Calculated properties

MgAu₂TiGe₂ [R3m], antimony-for-germanium substitution (4-fold site), 25% Sb by PBEsol (remark: doubtful) → net spin magnetic moment per cell 0.461 Bohr magnetons, largest single-site spin moment (m_max) 0.324 Bohr magnetons
zinc selenogallate [I4̄], antimony-for-zinc substitution, under +3% of biaxial strain in the (001) plane, 1 in 5 by HSE06 (remark: doubtful) → net spin magnetic moment per cell 1 Bohr magnetons
GeSi2N4 [Pm], Al substituting for Ge (site 1 of 2), 1 in 4 by r2SCAN (remark: doubtful: the moment doesn't fit the electron count, so bands are partly filled on this k-mesh) → net spin magnetic moment per cell 0.750 Bohr magnetons, largest single-site spin moment (m_max) 0.175 Bohr magnetons
HgPbO3 [R-3c], N substituting for O, 16.7% N by LDA → net spin magnetic moment per cell 1.007 Bohr magnetons, largest single-site spin moment (m_max) 0.981 Bohr magnetons
W₂MoS₆, bismuth-for-tungsten substitution (site 1 of 2) in a sheet, 16.7% Bi by PBEsol (remark: doubtful: the moment doesn't fit the electron count, so bands are partly filled on this k-mesh) → net spin magnetic moment per cell 0.557 Bohr magnetons, largest single-site spin moment (m_max) 0.078 Bohr magnetons
Li4AlTaO6 [Amm2], neutral Li vacancy (5-fold site), 36-atom cell by PBEsol → net spin magnetic moment per cell 0.999 Bohr magnetons, largest single-site spin moment (m_max) 0.189 Bohr magnetons
CaMn₂O₄ [Fddd], nickel-for-manganese substitution, 1 in 8 by PBE → net spin magnetic moment per cell 1 Bohr magnetons, largest single-site spin moment (m_max) 3.504 Bohr magnetons
CsLi₂Cl₃ [Cmcm], manganese-for-lithium substitution, 1 in 8 by PBEsol → net spin magnetic moment per cell 4 Bohr magnetons, largest single-site spin moment (m_max) 3.599 Bohr magnetons